First-principles data

Calculations on YTi₂ (R-3m, No. 166) with MACE-MPA-0 (machine-learned potential) yield a Hill shear modulus of 24.73 GPa, a VRH-averaged elastic modulus E of 65.96 GPa, an elastic stiffness constant C11 of 99.86 GPa, an elastic stiffness constant C12 of 57.87 GPa, an elastic stiffness constant C13 of 38.01 GPa and an elastic stiffness constant C33 of 127.8 GPa.